Computed values

Task: estimate the r2SCAN+U+rVV10 result for LaFeSnO5 [P-1].
Answer: largest atom-resolved magnetic moment 3.75 μB, J_s 0.00 T and energy by which FM order is favored over the best competing order -11 meV per magnetic atom

Q: What does r2SCAN give for Ti6Mn5Ir [Immm]?
A: The volume is 13.7 Å³ per atom.

Task: estimate the r2SCAN+rVV10 result for Pd3InAs3 [Pmn21].
Answer: total magnetic moment per atom 0.00 μB/atom

Q: What does r2SCAN give for Hf8CrB18 [R-3m]?
A: The shear modulus μ is 238 GPa and the E is 540 GPa.

Q: What does the learned potential PET-OMat, at its own relaxed structure and not DFT's give for BaTa5Ni3 [C2/m]?
A: The equilibrium volume predicted by a machine-learned interatomic potential is 21.87 Å³ per atom, the ML-potential energy of formation for structures optimised with the same potential is -0.192 eV per atom and the energy relative to competing phases from a machine-learning potential at its own optimized geometries is 30 meV atom⁻¹.

Q: What does r2SCAN+U give for ZnNi2GeO5 [C2]?
A: The total magnetic moment per atom is 0.06 μB/atom.

Task: estimate the r2SCAN result for Mg2O [R-3m].
Answer: D_calc 2.68 g/cm³, ΔE vs. competing phases 177 meV atom⁻¹, E_coh 3.89 eV per atom and DOS(E_F) 0.16 per eV per atom

Q: What does r2SCAN+rVV10 give for the CsRb2TlAt4 (11-23) surface [R-3m]?
A: The E_surf is 0.24 J/m².

Q: What does HSE06+D3 give for FeReF7 [C2/c]?
A: The largest atom-resolved magnetic moment is 3.43 μB, the J_s is 0.00 T and the energy by which FM order is favored over the best competing order is -21 meV per magnetic atom.

Task: estimate the r2SCAN+rVV10 result for Rb5Zr4F21 [P21].
Answer: total magnetic moment per atom 0.00 μB/atom

Q: What does r2SCAN give for NbOF [R-3m]?
A: The volume is 12.9 Å³ per atom.

Q: What does the learned potential PET-OMATPES, at its own relaxed structure and not DFT's give for CoSc2VN4 [P21/c]?
A: The equilibrium volume predicted by a machine-learned interatomic potential is 9.93 Å³ per atom, the ML-potential energy of formation for structures optimised with the same potential is -1.309 eV per atom and the energy relative to competing phases from a machine-learning potential at its own optimized geometries is 102 meV atom⁻¹.

Task: estimate the r2SCAN result for Ba8Ta9O27 [P4/mmm] (plane: (0 0 1), along: 1 0 0).
Answer: ideal strength τ_max for (001)[100] shear 22.8 GPa and shear strain γ at the maximum of the stress–strain curve 24 %

Task: estimate the r2SCAN+rVV10 result for Zn4SnO5 [Iba2].
Answer: D_calc 5.69 g/cm³, ΔE vs. competing phases 18 meV atom⁻¹ and E_coh 4.05 eV per atom

Q: What does r2SCAN give for YIn2N3 [P63/mcm]?
A: The volume is 16.8 Å³ per atom.

Task: estimate the r2SCAN result for Sc2Hf2Mn6NiAl [P-3m1].
Answer: volume 16.0 Å³ per atom

Q: What does r2SCAN give for the strontium zirconate (1 2 1) surface [Imma]?
A: The E_surf is 1.29 J/m².

Task: estimate the r2SCAN+U+rVV10 result for BaFe2O3(OH)2·9H2O [P-1].
Answer: theoretical E_g^dir 3.40 eV

Q: What does r2SCAN give for Ba3V4Ag3 [R3m]?
A: The D_calc is 5.47 g/cm³, the ΔE vs. competing phases is 484 meV atom⁻¹, the E_coh is 3.02 eV per atom and the DOS(E_F) is 0.73 per eV per atom.

Q: What does r2SCAN+rVV10 give for Mg2Cr2S5 [C2/m] (remark: the magnetic order is undecided)?
A: The total magnetic moment per atom is 0.67 μB/atom.

Q: What does r2SCAN give for Sr5La2Sc2Ti4V2Sb2O17 [I4/mmm]?
A: The shear modulus μ is 74 GPa and the E is 186 GPa.

Q: What does r2SCAN+U give for YNiBO4 [P-3m1]?
A: The ΔH_f is -2.49 eV per atom.

Task: estimate the r2SCAN result for thorium monocarbide [C2/m].
Answer: bulk modulus 101 GPa
Measurements on ThC (Fm-3m) find a bulk modulus of 109 GPa.

Q: What does r2SCAN give for Fe2TaAl [P3m1]?
A: The shear modulus μ is 97 GPa and the E is 247 GPa.